Computed values

[DD-PBE0 on HSE06 geometries] Si, Al_i, charge +2, spin 1/2, about Td symmetry, nucleus: Si with 4 Si at 2.35 to 2.36 Å, 4.73 Å from the atom with the most spin, mean of 4 alike (remark: the isotropic part lacks core polarization): isotropic ²⁹Si hyperfine coupling a = -11.5 MHz, axial ²⁹Si hyperfine coupling b (A∥ = a + 2b) = -0.20 MHz